Simulation summary

With transition-state theory on CCSD(T)//PBE0-D3(BJ), we obtain for the gas-phase reaction PH2(NH2) → PH + NH3 (remark: not checked against measurements; the products need a change of spin) a decadic logarithm of k∞ in s⁻¹ at a temperature of 200 °C of -13.7, a decadic logarithm of k∞ in s⁻¹ at a temperature of 300 °C of -9.0 and a decadic logarithm of k∞ in s⁻¹ at a temperature of 400 °C of -5.6.
Calculations on the gas-phase reaction MoO2(NMe2)2 → MoO2H(NMe2) + MeN=CH2 with transition-state theory on ωB97M(2)//PBE0-D3(BJ) (remark: not checked against measurements) yield a decadic logarithm of k∞ in s⁻¹ at a temperature of 200 °C of -8.9, a decadic logarithm of k∞ in s⁻¹ at a temperature of 300 °C of -5.0 and a decadic logarithm of k∞ in s⁻¹ at a temperature of 400 °C of -2.3.
With transition-state theory on r2SCAN-D4//PBE0-D3(BJ), we obtain for the gas-phase reaction BiH3 → BiH + H2 (remark: not checked against measurements; the products need a change of spin) a decadic logarithm of k∞ in s⁻¹ at a temperature of 200 °C of 1.9, a decadic logarithm of k∞ in s⁻¹ at a temperature of 300 °C of 4.0 and a decadic logarithm of k∞ in s⁻¹ at a temperature of 400 °C of 5.4.
Calculations on the gas-phase reaction AlH2(NHtBu) → AlH + tBuNH2 with transition-state theory on ωB97M(2)//PBE0-D3(BJ) (remark: not checked against measurements) yield a decadic logarithm of k∞ in s⁻¹ at a temperature of 200 °C of -18.5, a decadic logarithm of k∞ in s⁻¹ at a temperature of 300 °C of -12.9 and a decadic logarithm of k∞ in s⁻¹ at a temperature of 400 °C of -9.0.
With transition-state theory on ωB97M(2)//PBE0-D3(BJ), we obtain for the gas-phase reaction NiHBr → Ni + HBr (remark: not checked against measurements; the saddle lies below the separated products; a ground state's spin is unsure; the program warned about an electronic state) a decadic logarithm of k∞ in s⁻¹ at a temperature of 200 °C of -7.2, a decadic logarithm of k∞ in s⁻¹ at a temperature of 300 °C of -3.3 and a decadic logarithm of k∞ in s⁻¹ at a temperature of 400 °C of -0.7.
With transition-state theory on r2SCAN-D4//PBE0-D3(BJ), we obtain for the gas-phase reaction In(OEt) → In(OH) + C2H4 (remark: not checked against measurements) a decadic logarithm of k∞ in s⁻¹ at a temperature of 200 °C of -14.0, a decadic logarithm of k∞ in s⁻¹ at a temperature of 300 °C of -9.1 and a decadic logarithm of k∞ in s⁻¹ at a temperature of 400 °C of -5.7.
Calculations on the gas-phase reaction Zr(OMe)3(OtBu) → Zr(OH)(OMe)3 + Me2C=CH2 with transition-state theory on PBE0-D3(BJ) (remark: not checked against measurements) yield a decadic logarithm of k∞ in s⁻¹ at a temperature of 200 °C of -14.0, a decadic logarithm of k∞ in s⁻¹ at a temperature of 300 °C of -9.2 and a decadic logarithm of k∞ in s⁻¹ at a temperature of 400 °C of -5.8.
With transition-state theory on r2SCAN-D4//PBE0-D3(BJ), we obtain for the gas-phase reaction TaCl4(NiPr2) → TaHCl4 + iPrN=CMe2 (remark: not checked against measurements; the saddle lies below the separated products) a decadic logarithm of k∞ in s⁻¹ at a temperature of 200 °C of -7.0, a decadic logarithm of k∞ in s⁻¹ at a temperature of 300 °C of -3.5 and a decadic logarithm of k∞ in s⁻¹ at a temperature of 400 °C of -1.0.
With transition-state theory on PBE0-D3(BJ), we obtain for the gas-phase reaction SnMe3(NMe2) → SnHMe3 + MeN=CH2 (remark: not checked against measurements) a decadic logarithm of k∞ in s⁻¹ at a temperature of 200 °C of -14.4, a decadic logarithm of k∞ in s⁻¹ at a temperature of 300 °C of -9.5 and a decadic logarithm of k∞ in s⁻¹ at a temperature of 400 °C of -6.1.
With transition-state theory on PBE0-D3(BJ), we obtain for the gas-phase reaction SeHEt → SeH2 + C2H4 (remark: not checked against measurements) a decadic logarithm of k∞ in s⁻¹ at a temperature of 200 °C of -14.7, a decadic logarithm of k∞ in s⁻¹ at a temperature of 300 °C of -9.8 and a decadic logarithm of k∞ in s⁻¹ at a temperature of 400 °C of -6.4.
With transition-state theory on ωB97M(2)//PBE0-D3(BJ), we obtain for the gas-phase reaction Zn(tBu)2 → ZnH(tBu) + Me2C=CH2 (remark: not checked against measurements) a decadic logarithm of k∞ in s⁻¹ at a temperature of 200 °C of -7.5, a decadic logarithm of k∞ in s⁻¹ at a temperature of 300 °C of -3.8 and a decadic logarithm of k∞ in s⁻¹ at a temperature of 400 °C of -1.1.
Calculations on the gas-phase reaction Al(NHMe)3 → AlH(NHMe)2 + HN=CH2 with transition-state theory on ωB97M(2)//PBE0-D3(BJ) (remark: not checked against measurements) yield a decadic logarithm of k∞ in s⁻¹ at a temperature of 200 °C of -8.6, a decadic logarithm of k∞ in s⁻¹ at a temperature of 300 °C of -4.8 and a decadic logarithm of k∞ in s⁻¹ at a temperature of 400 °C of -2.2.
Calculations on the gas-phase reaction Lu(NEt2)3 → LuH(NEt2)2 + EtN=CHMe with transition-state theory on r2SCAN-D4//PBE0-D3(BJ) (remark: not checked against measurements; the saddle lies below the separated products) yield a decadic logarithm of k∞ in s⁻¹ at a temperature of 200 °C of 0.4, a decadic logarithm of k∞ in s⁻¹ at a temperature of 300 °C of 3.9 and a decadic logarithm of k∞ in s⁻¹ at a temperature of 400 °C of 6.5.
Calculations on the gas-phase reaction Bi(OEt)3 → Bi(OH)(OEt)2 + C2H4 with transition-state theory on CCSD(T)//PBE0-D3(BJ) (remark: not checked against measurements) yield a decadic logarithm of k∞ in s⁻¹ at a temperature of 200 °C of -14.5, a decadic logarithm of k∞ in s⁻¹ at a temperature of 300 °C of -9.6 and a decadic logarithm of k∞ in s⁻¹ at a temperature of 400 °C of -6.1.
With transition-state theory on CCSD(T)//PBE0-D3(BJ), we obtain for the gas-phase reaction Hf(NHiPr)(NMe2)3 → Hf(NH2)(NMe2)3 + propene (remark: not checked against measurements) a decadic logarithm of k∞ in s⁻¹ at a temperature of 200 °C of -19.0, a decadic logarithm of k∞ in s⁻¹ at a temperature of 300 °C of -13.4 and a decadic logarithm of k∞ in s⁻¹ at a temperature of 400 °C of -9.4.
With transition-state theory on ωB97M(2)//PBE0-D3(BJ), we obtain for the gas-phase reaction SnH3(iPr) → SnH4 + propene (remark: not checked against measurements) a decadic logarithm of k∞ in s⁻¹ at a temperature of 200 °C of -25.9, a decadic logarithm of k∞ in s⁻¹ at a temperature of 300 °C of -19.0 and a decadic logarithm of k∞ in s⁻¹ at a temperature of 400 °C of -14.1.
With transition-state theory on ωB97M(2)//PBE0-D3(BJ), we obtain for the gas-phase reaction As(NiPr2)3 → AsH(NiPr2)2 + iPrN=CMe2 (remark: not checked against measurements) a decadic logarithm of k∞ in s⁻¹ at a temperature of 200 °C of -15.6, a decadic logarithm of k∞ in s⁻¹ at a temperature of 300 °C of -10.5 and a decadic logarithm of k∞ in s⁻¹ at a temperature of 400 °C of -6.9.
Calculations on the gas-phase reaction ZnH(hmds) → Zn + SiMe3(NHSiMe3) (hmds: bis(trimethylsilyl)amido) with transition-state theory on r2SCAN-D4//PBE0-D3(BJ) (remark: not checked against measurements) yield a decadic logarithm of k∞ in s⁻¹ at a temperature of 200 °C of -16.3, a decadic logarithm of k∞ in s⁻¹ at a temperature of 300 °C of -11.1 and a decadic logarithm of k∞ in s⁻¹ at a temperature of 400 °C of -7.4.
Calculations on the gas-phase reaction In(NiPr2)3 → InH(NiPr2)2 + iPrN=CMe2 with transition-state theory on ωB97M-V//PBE0-D3(BJ) (remark: not checked against measurements) yield a decadic logarithm of k∞ in s⁻¹ at a temperature of 200 °C of -2.1, a decadic logarithm of k∞ in s⁻¹ at a temperature of 300 °C of 0.5 and a decadic logarithm of k∞ in s⁻¹ at a temperature of 400 °C of 2.4.
Calculations on the gas-phase reaction MoO2HCl → MoO2 + HCl with transition-state theory on PBE0-D3(BJ) (remark: not checked against measurements; the saddle lies below the separated products; the products need a change of spin) yield a decadic logarithm of k∞ in s⁻¹ at a temperature of 200 °C of -15.8, a decadic logarithm of k∞ in s⁻¹ at a temperature of 300 °C of -10.0 and a decadic logarithm of k∞ in s⁻¹ at a temperature of 400 °C of -6.0.
Calculations on the gas-phase reaction Ba(OtBu)2 → Ba(OH)(OtBu) + Me2C=CH2 with transition-state theory on ωB97M-V//PBE0-D3(BJ) (remark: not checked against measurements) yield a decadic logarithm of k∞ in s⁻¹ at a temperature of 200 °C of -15.3, a decadic logarithm of k∞ in s⁻¹ at a temperature of 300 °C of -10.3 and a decadic logarithm of k∞ in s⁻¹ at a temperature of 400 °C of -6.8.
With transition-state theory on ωB97M(2)//PBE0-D3(BJ), we obtain for the gas-phase reaction Ge(NEt2)2 → Ge(NHEt)(NEt2) + C2H4 (remark: not checked against measurements) a decadic logarithm of k∞ in s⁻¹ at a temperature of 200 °C of -16.6, a decadic logarithm of k∞ in s⁻¹ at a temperature of 300 °C of -11.3 and a decadic logarithm of k∞ in s⁻¹ at a temperature of 400 °C of -7.6.
With transition-state theory on ωB97M(2)//PBE0-D3(BJ), we obtain for the gas-phase reaction GeH3(OEt) → GeH3(OH) + C2H4 (remark: not checked against measurements) a decadic logarithm of k∞ in s⁻¹ at a temperature of 200 °C of -15.6, a decadic logarithm of k∞ in s⁻¹ at a temperature of 300 °C of -10.5 and a decadic logarithm of k∞ in s⁻¹ at a temperature of 400 °C of -6.8.
Calculations on the gas-phase reaction SiH2Br2 → SiBr2 + H2 with transition-state theory on CCSD(T)//PBE0-D3(BJ) (remark: not checked against measurements) yield a decadic logarithm of k∞ in s⁻¹ at a temperature of 200 °C of -18.8, a decadic logarithm of k∞ in s⁻¹ at a temperature of 300 °C of -13.1 and a decadic logarithm of k∞ in s⁻¹ at a temperature of 400 °C of -9.1.
With transition-state theory on ωB97M-V//PBE0-D3(BJ), we obtain for the gas-phase reaction ZnHPh → Zn + C6H6 (remark: not checked against measurements; spin-contaminated) a decadic logarithm of k∞ in s⁻¹ at a temperature of 200 °C of -24.2, a decadic logarithm of k∞ in s⁻¹ at a temperature of 300 °C of -17.5 and a decadic logarithm of k∞ in s⁻¹ at a temperature of 400 °C of -12.7.
Calculations on the gas-phase reaction Te(OMe)2 → TeH(OMe) + HCHO with transition-state theory on PBE0-D3(BJ) (remark: not checked against measurements) yield a decadic logarithm of k∞ in s⁻¹ at a temperature of 200 °C of -6.2, a decadic logarithm of k∞ in s⁻¹ at a temperature of 300 °C of -2.8 and a decadic logarithm of k∞ in s⁻¹ at a temperature of 400 °C of -0.4.
With transition-state theory on PBE0-D3(BJ), we obtain for the gas-phase reaction GeH3(NMe2) → GeH2 + HNMe2 (remark: not checked against measurements) a decadic logarithm of k∞ in s⁻¹ at a temperature of 200 °C of -9.6, a decadic logarithm of k∞ in s⁻¹ at a temperature of 300 °C of -5.6 and a decadic logarithm of k∞ in s⁻¹ at a temperature of 400 °C of -2.8.
With transition-state theory on ωB97M-V//PBE0-D3(BJ), we obtain for the gas-phase reaction GaCl2(OMe) → GaHCl2 + HCHO (remark: not checked against measurements) a decadic logarithm of k∞ in s⁻¹ at a temperature of 200 °C of -5.3, a decadic logarithm of k∞ in s⁻¹ at a temperature of 300 °C of -2.1 and a decadic logarithm of k∞ in s⁻¹ at a temperature of 400 °C of 0.2.
Calculations on the gas-phase reaction Sb(OMe)3 → SbH(OMe)2 + HCHO with transition-state theory on PBE0-D3(BJ) (remark: not checked against measurements) yield a decadic logarithm of k∞ in s⁻¹ at a temperature of 200 °C of -7.6, a decadic logarithm of k∞ in s⁻¹ at a temperature of 300 °C of -4.0 and a decadic logarithm of k∞ in s⁻¹ at a temperature of 400 °C of -1.4.
Calculations on the gas-phase reaction In(nPr)3 → InH(nPr)2 + propene with transition-state theory on CCSD(T)//PBE0-D3(BJ) (remark: not checked against measurements) yield a decadic logarithm of k∞ in s⁻¹ at a temperature of 200 °C of -2.3, a decadic logarithm of k∞ in s⁻¹ at a temperature of 300 °C of 0.5 and a decadic logarithm of k∞ in s⁻¹ at a temperature of 400 °C of 2.6.
Calculations on the gas-phase reaction SiH2Cl2 → SiCl2 + H2 with transition-state theory on ωB97M(2)//PBE0-D3(BJ) (remark: not checked against measurements) yield a decadic logarithm of k∞ in s⁻¹ at a temperature of 200 °C of -21.7, a decadic logarithm of k∞ in s⁻¹ at a temperature of 300 °C of -15.5 and a decadic logarithm of k∞ in s⁻¹ at a temperature of 400 °C of -11.2.
Calculations on the gas-phase reaction SeH(NEt2) → Se + HNEt2 with transition-state theory on CCSD(T)//PBE0-D3(BJ) (remark: not checked against measurements; the products need a change of spin) yield a decadic logarithm of k∞ in s⁻¹ at a temperature of 200 °C of -1.6, a decadic logarithm of k∞ in s⁻¹ at a temperature of 300 °C of 1.1 and a decadic logarithm of k∞ in s⁻¹ at a temperature of 400 °C of 2.9.